First-principles data

| formula | symmetry | system | theory | remark | result |
|---|---|---|---|---|---|
| monoclinic zirconium dioxide | - | substitutional Pt on the Zr site (PtZr), charge -3, spin 1/2, about C1 symmetry, nucleus: Zr with 7 O at 2.08 to 2.31 Å and 1 Pt at 2.79 Å, 2.79 Å from the atom with the most spin | r2SCAN on HSE06 geometries | not checked against measurements; this charge is never the stable one | ⁹¹Zr quadrupole coupling constant C_Q 17.3 MHz |
| HfZrO4 | Pc | Sr on Hf's site next to W on Hf's site, polar orthorhombic phase, Hf and Zr in alternate (001) planes, charge +1, spin 1/2, about C1 symmetry, nucleus: Zr with 7 O at 2.02 to 2.33 Å, 2.1 Å from the atom with the most spin | r2SCAN on HSE06 geometries | this charge is never the stable one | ⁹¹Zr quadrupole coupling constant C_Q -18.4 MHz; net spin within the atom's Voronoi cell -0.012 electrons |